r²SCAN predicts that BaLaInO4 (P2_1/c) has an elastic constant (C44) of 41.8 GPa, an elastic constant (C55) of 54.7 GPa, an elastic constant (C66) of 32.2 GPa, an elastic constant (C15) of -3.7 GPa, an elastic constant (C25) of 2.6 GPa and an elastic constant (C35) of 10.7 GPa.
r²SCAN predicts that Al2WO6 (P42/mnm) has an elastic constant (C11) of 341 GPa, an elastic constant (C12) of 203 GPa, an elastic constant (C13) of 142 GPa, an elastic constant (C33) of 530 GPa, an elastic constant (C44) of 151 GPa and an elastic constant (C66) of 239 GPa.
r²SCAN predicts that K3Cr(O2)4 (I-42m) has an elastic constant (C11) of 90.1 GPa, an elastic constant (C12) of 27.6 GPa, an elastic constant (C13) of 19.2 GPa, an elastic constant (C33) of 60.7 GPa, an elastic constant (C44) of 15.9 GPa and an elastic constant (C66) of 17.2 GPa.
r²SCAN gives CaYNi2In4 (Amm2) an elastic constant (C11) of 120 GPa, an elastic constant (C12) of 71.3 GPa, an elastic constant (C13) of 49.1 GPa, an elastic constant (C22) of 128 GPa, an elastic constant (C23) of 50.9 GPa and an elastic constant (C33) of 107 GPa.
r2SCAN+rVV10 predicts that Cs2MoO2S2 (C2/c) has an elastic constant (C44) of 9.9 GPa, an elastic constant (C55) of 4.3 GPa, an elastic constant (C66) of 6.1 GPa, an elastic constant (C15) of 3.6 GPa, an elastic constant (C25) of 1.9 GPa and an elastic constant (C35) of 3.0 GPa.
r2SCAN+rVV10 predicts that Li2SeO3 (P-1) has an elastic constant (C24) of 0.2 GPa, an elastic constant (C25) of 0.4 GPa, an elastic constant (C26) of -0.5 GPa, an elastic constant (C34) of 1.0 GPa, an elastic constant (C35) of -0.1 GPa and an elastic constant (C36) of -0.5 GPa.
r²SCAN predicts that YPtZn11 (C2/m) has an elastic constant (C44) of 76.4 GPa, an elastic constant (C55) of 53.4 GPa, an elastic constant (C66) of 40.1 GPa, an elastic constant (C15) of -2.1 GPa, an elastic constant (C25) of 2.5 GPa and an elastic constant (C35) of 6.3 GPa.
r²SCAN gives La2Mg4RuPt (Amm2) an elastic constant (C44) of 22.1 GPa, an elastic constant (C55) of 28.7 GPa and an elastic constant (C66) of 44.9 GPa.
r²SCAN gives Ca2Au3Al2 (Cmcm) an elastic constant (C11) of 126 GPa, an elastic constant (C12) of 49.0 GPa, an elastic constant (C13) of 64.2 GPa, an elastic constant (C22) of 148 GPa, an elastic constant (C23) of 51.5 GPa and an elastic constant (C33) of 116 GPa.
r²SCAN predicts that KNa(O2)3 (P-1) has an elastic constant (C44) of 9.8 GPa, an elastic constant (C55) of 10.9 GPa, an elastic constant (C66) of 20.7 GPa, an elastic constant (C14) of -0.1 GPa, an elastic constant (C15) of 3.6 GPa and an elastic constant (C16) of 6.1 GPa.
r2SCAN+U gives dittmarite-type KMnPO4·H2O (remark: elastically unstable) an elastic constant (C11) of 115 GPa, an elastic constant (C12) of 24.4 GPa, an elastic constant (C13) of 29.9 GPa, an elastic constant (C22) of 73.4 GPa, an elastic constant (C23) of 34.0 GPa and an elastic constant (C33) of 101 GPa.
r2SCAN+rVV10 predicts that CsH3PO3F (P2_1/c) has an elastic constant (C46) of 1.3 GPa.